Computed values

- zincblende Si0.5Ge0.5, tin-for-germanium substitution paired with a missing silicon atom, an ordered alloy, charge 0, spin 1, about C3v symmetry, nucleus: Si with 4 Ge at 2.40 Å, 5.99 Å from the atom with the most spin, mean of 6 alike: PBEsol on HSE06 geometries (remark: the ground state is unsure; probably depends on the cell's size) net spin on the atom (in its Voronoi cell) 0.013 electrons
- silicon diffusion in the Ru lattice: DFT-PBEsol (remark: the same calculation in r2SCAN missed its lab check) activation energy including any defect formation 4.62 eV
- hexagonal La2O3 in P-3m1, Si on La's site next to a vacancy of O, charge +3, at a 4-fold site of O, 6-fold site of O and a 4-fold site of O, C1 symmetry, local vibrational mode: the 2nd highest of 4: DFT (r2SCAN) (remark: its lab check passed, but had no case like this) harmonic wavenumber 822 cm-1, harmonic wavenumber (³⁰Si in place of ²⁸Si at the defect's Si) 809 cm-1
- the reaction SiBr2I2* → SiBrI2* + Br* on Mo/Si-terminated tetragonal MoSi2(110): harmonic transition-state theory on optB88-vdW//rev-vdW-DF2 (remark: the same calculation in rev-vdW-DF2 missed its lab check on barriers; the barrier may be too low, as DFT didn't follow the whole path) log10 of the forward rate constant in s⁻¹ (200 °C) 10.0, log10 of the forward rate constant in s⁻¹ (300 °C) 10.4, log10 of the forward rate constant in s⁻¹ (400 °C) 10.7, log10 of the backward rate constant in s⁻¹ (300 °C, per site at unit coverages) 3.4, log10 of the reaction probability per collision from the gas (300 °C) 0.0
- amorphous In-Zn oxide (In:Zn = 1:5), Zn atom (neighbours O at 1.97, 2.01, 2.02 and 2.02 Å; nearest metal Zn at 2.93 Å; 2.94 Å from the defect) at interstitial H (charge +1; as a hydroxyl; nearest metals Zn at 2.3 Å, Zn at 2.4 Å, Zn at 2.5 Å, Zn at 2.5 Å and Zn at 2.8 Å): LAK on r²SCAN geometries (remark: such values missed their lab check; a learned potential made the glass) quadrupole coupling C_Q of ⁶⁷Zn 12.0 MHz, field-gradient asymmetry η 0.79
- a-Ga-Zn-O (cation ratio Ga:Zn = 1:1), Ga atom (bonded to 4 O; 2.07 Å from the defect) at an O vacancy (charge +2; the missing O was bonded to 2 Ga and 1 Zn; nearest metals Ga at 2.0 Å, Ga at 2.1 Å, Zn at 2.5 Å, Ga at 3.3 Å and Ga at 3.4 Å): LAK on r²SCAN geometries (remark: such values missed their lab check; a learned potential made the glass) quadrupole coupling C_Q of ⁷¹Ga -18.6 MHz
- rutile GeO2, carbon-for-oxygen substitution, charge state -1, 1 unpaired electron, free-carrier scattering neglected, defect concentration 1 × 10²⁰ cm⁻³: HSE06 (partly with r²SCAN force constants) + T-matrix and Boltzmann transport (remark: the same calculation in r2SCAN missed its lab check on dopants that give free carriers; the defect's scattering is probably a little low; leaves out scattering by the defect's spin or reorientation) mean phonon-defect scattering rate (1.5 THz) 0.083 ns⁻¹, mean phonon-defect scattering rate (2 THz) 0.25 ns⁻¹, mean phonon-defect scattering rate (3 THz) 1.5 ns⁻¹, mean phonon-defect scattering rate (4 THz) 10 ns⁻¹, mean phonon-defect scattering rate (6 THz) 53 ns⁻¹, mean phonon-defect scattering rate (8 THz) 33 ns⁻¹
- rupture of the Si–N linkage of the Si(NH2)2-NH moiety in a ring-shaped silicon nitride model cluster, Si(NH2)2NH(SiH2NH)3, by the OH⁻ ion in water, 3 extra explicit H2O, [etchant] = 1 M, associative pathway: ωB97M-V/C-PCM//B3LYP-D4 (remark: this method missed its lab check) Gibbs energy of the reactant complex relative to the separated reactants (25 °C) 37.6 kJ/mol, Gibbs energy of the first transition state relative to the separated reactants (Si-O forms, 25 °C) 65.0 kJ/mol, Gibbs energy of the intermediate relative to the separated reactants (adduct, 25 °C) 25.6 kJ/mol, Gibbs energy of the second transition state relative to the separated reactants (Si-N breaks and H transfer, 25 °C) 83.6 kJ/mol, Gibbs energy of the product complex relative to the separated reactants (25 °C) -18.5 kJ/mol
- bare Pt(111), ordered monolayer of the thiol C6H5F9S (R-SH → RS* + ½ H2, R = 1H,1H,2H,2H-perfluorohexyl): optB88-vdW on rev-vdW-DF2 geometries (remark: not checked against measurements; a small difference, which magnifies errors) reaction energy per added molecule (on going from 2.50 to 3.00 per nm², negative if favourable) -1.8 eV, reaction energy per added molecule (on going from 3.00 to 3.75 per nm², negative if favourable) -2.1 eV
- C in Fd-3m, cubic, germanium substitutional paired with an oxygen substitutional, charge +1, spin 1/2, about Cs symmetry, nucleus: C with 4 C at 1.53 to 1.55 Å, 2.32 Å from the atom with the most spin, mean of 2 alike: r²SCAN on HSE06 geometries net spin on the atom (in its Voronoi cell) 0.042 electrons
- gas-phase formation of Re(NH2NH)Cl4 and HCl from ReCl5 and N2H4 by protonolysis: ωB97X-D3(BJ) activation entropy at 298 K and 1 bar (from separated reactants, triplet path) -174.4 J/(mol K), zero-point contribution to the activation enthalpy (from separated reactants, triplet path) -6.1 kJ/mol
- Sc at the Σ13 (510)[001] STGB in bcc Mo, one impurity atom per 0.76 nm²: DFT (r2SCAN) (remark: this method missed its lab check) segregation energy from a substitutional site in bulk Mo (negative if bound) (most stable site) -1.06 eV
- the reaction SiHCl3* → SiHCl2* + Cl* on Si-terminated TaSi2(10-12) precovered with 6.5 I per nm², 1.53 nm² cell: harmonic transition-state theory on optB88-vdW//rev-vdW-DF2 (remark: the same calculation in rev-vdW-DF2 missed its lab check on clean surfaces' barriers; the surface itself rearranges; the layer rearranges into a higher form than its reference, and a lower one may exist; the search may have missed a lower arrangement of the layer) log10 of the reaction probability per collision from the gas (300 °C, if the layer doesn't block it) -26.4
- Ti5Si3(0001), Si/Ti-terminated: cyclo[CCCHCHCH]* → cyclo[CCCCHCH]* + H*: RPBE//rev-vdW-DF2 (remark: the program warned about an electronic state) activation barrier from the adsorbed reactant 1.44 eV
- amorphous In-Zn oxide (In:Zn = 2:1), O atom (neighbours In at 2.10 Å (which has 5 O), In at 2.12 Å (4 O), Zn at 2.18 Å (4 O), In at 2.27 Å (5 O); 2.89 Å from the defect) at an O vacancy (charge 0; the missing O was bonded to 3 In and 1 Zn; nearest metals In at 1.2 Å, In at 2.2 Å, In at 2.4 Å, Zn at 2.6 Å and In at 3.6 Å), 1 eV broadening, energy scale calibrated to ZnO's measured peak: LAK with a full core hole on r²SCAN geometries (remark: such values missed their lab check; a learned potential made the glass; it may ionize in a larger cell) onset of the O K-edge absorption (where the cross-section reaches 0.25 Mb) 531.34 eV, centroid of the O K-edge absorption (over 528 to 548 eV) 537.91 eV, peak energy of the O K-edge absorption (1st of 3 peaks) 533.2 eV, peak energy of the O K-edge absorption (2nd of 3 peaks) 538.3 eV, peak energy of the O K-edge absorption (3rd of 3 peaks) 546.2 eV
- Ta in Im-3m, interstitial He at the 1/2⟨111⟩ screw dislocation, Burgers vector 1/2⟨111⟩, line along ⟨111⟩, one defect per 8.5 Å of line: DFT-PBEsol distance from He to its nearest atom (at the core) 1.99 Å, Löwdin charge of He (at the core) 0.26 e, distance of its best site from the core's centre 7.6 Å, excess Voronoi volume of its best site in the clean core 0.4 %